PBEsol on r2SCAN+rVV10 geometries predicts that perovskite-type CaTiO₃ in which barium replaces 6 of the calcium atoms and zirconium replaces 6 of the titanium atoms in 8 formula units (single quasirandom supercell with P1 symmetry at zero stress, pseudocubic axes a, b, c from shortest to longest) (remark: not checked against measurements) has an average Born effective charge of O along the a axis of -2.93 e, a mean Born charge of oxygen in the b direction of -2.94 e and a mean Born effective charge Z*_cc of O of -2.81 e.
PBEsol on r2SCAN+rVV10 geometries gives perovskite-type SrTiO₃ in which barium replaces 2 of the strontium atoms and zirconium replaces 2 of the titanium atoms in 8 formula units (unstressed Cc phase, one quasi-random configuration, a ≤ b ≤ c in the pseudocubic frame) (remark: not checked against measurements) an average Born effective charge of O along the a axis of -3.02 e, a mean Born charge of oxygen in the b direction of -3.02 e and a mean Born effective charge Z*_cc of O of -2.85 e.